First-principles data

1. thortveitite-type In₂Ge₂O₇, +1% uniaxial strain along [001], other dimensions held: HSE06@PBE calculated band gap 3.7 eV; vs expt.: unstrained In2Ge2O7 (C2/m): band gap 4.43 eV
2. Ti₂ZrC₃ (space group P3̄m1): PBE crystallographic density Dx 5.542 g/cm³, mean nearest-neighbour distance 2.218 Å, cell parameter a 3.164 Å, c lattice constant 7.708 Å, avg. NN distance at the Ti site (6 neighbors) 2.202 Å
3. ZnSiO₃ (space group Imm2), +2% biaxial strain in the (010) plane: PBEsol calculated band gap 2.4 eV
4. TaCu (space group Pm3̄m): PET-OMat-S (machine-learned potential) (remark: without LO-TO splitting) highest-frequency Γ mode without LO–TO splitting 155 cm^-1